Simulation summary

Compound	Space group	System	Functional	Result
Al3AgAs2Se2	P-4m2, tetragonal	As-site Ge (GeAs), 1 of 8 replaced	HSE06	calculated widest gap in the density of states around EF 1.634 eV; calculated occupied-unoccupied gap 0.000 eV
Ba2AuO2I	R-3m	neutral I-on-Au antisite, 24-atom cell, from the pure elements	vdW-DF3-opt1	formation energy -0.91 eV